PBEsol on HSE06 geometries gives the boron-nickel pair (B_Si–Niᵢ) in diamond cubic elemental silicon (charge 0, spin 1/2, about Cs symmetry, nucleus: Si with 4 Si at 2.36 to 2.44 Å and 1 Ni at 2.44 Å, 2.44 Å from the atom with the most spin, mean of 2 alike) (remark: another electronic state than HSE06's) a spin density integrated over the atom's Voronoi cell of 0.021 electrons.
PBEsol on HSE06 geometries gives a tellurium-on-oxygen substitution in α-quartz silicon dioxide (charge +1, spin 1/2, about C1 symmetry, nucleus: Si with 3 O at 1.59 to 1.60 Å and 1 Te at 2.47 Å, 2.47 Å from the atom with the most spin, mean of 2 alike) a spin density integrated over the atom's Voronoi cell of 0.005 electrons.
PBEsol on HSE06 geometries gives Si on Hf's site next to W on Hf's site in HfZrO4 in Pc (polar orthorhombic phase, Hf and Zr in alternate (001) planes, charge -1, spin 3/2, about C1 symmetry, nucleus: Zr with 7 O at 2.05 to 2.28 Å, 3.42 Å from the atom with the most spin) a spin density integrated over the atom's Voronoi cell of 0.024 electrons.
PBEsol on HSE06 geometries gives Cl on O's site next to Zr on Al's site in alpha-Al2O3 in R-3c (charge 0, spin 1, about C1 symmetry, nucleus: Zr with 5 O at 2.11 to 2.31 Å and 1 Cl at 2.35 Å, part of the defect and with the most spin) (remark: the ground state is unsure) a spin density integrated over the atom's Voronoi cell of 1.188 electrons.
HSE06 predicts that the beryllium-scandium pair (Be_Si–Sc_Si) in 4H-carborundum (4H polytype, charge 0, spin 1/2, on the quasi-cubic site of Si and the quasi-cubic site of Si, about C1 symmetry, nucleus: Sc with 5 C at 2.12 to 2.91 Å, part of the defect, 3.79 Å from the atom with the most spin) has a spin density integrated over the atom's Voronoi cell of 0.031 electrons, a Ns↑ − Ns↓ in the atom's PAW sphere of 0.001 electrons, a p-orbital spin population in the atom's PAW sphere of 0.010 electrons and a d contribution to the site's PAW-sphere spin magnetisation of 0.014 electrons.
HSE06 predicts that the fluorine-nitrogen pair (F_O–N_O) in ferroelectric orthorhombic hafnium dioxide (charge -1, spin 1/2, on the O site with 3 Hf at a mean 2.10 Å and the O site with 4 Hf at a mean 2.18 Å, about C1 symmetry, nucleus: F with 3 Hf at 2.15 to 2.31 Å, part of the defect, 2.15 Å from the atom with the most spin) (remark: this charge is never the stable one; the electron may be partly the host's own) has a spin density integrated over the atom's Voronoi cell of 0.009 electrons.
DD-PBE0 on HSE06 geometries predicts that Cu on Ga's site in zinc-blende GaP in F-43m (charge -1, spin 1/2, about C1 symmetry, nucleus: Ga with 4 P at 2.36 to 2.38 Å, 3.75 Å from the atom with the most spin, mean of 2 alike) has a spin density integrated over the atom's Voronoi cell of 0.017 electrons.
DD-PBE0 on HSE06 geometries gives interstitial Rh in beta-Si3N4 in P63/m (charge -2, spin 1/2, about C3h symmetry, nucleus: Si with 4 N at 1.72 to 1.74 Å, 6.05 Å from the atom with the most spin, mean of 6 alike) (remark: this charge is never the stable one) a spin density integrated over the atom's Voronoi cell of 0.001 electrons.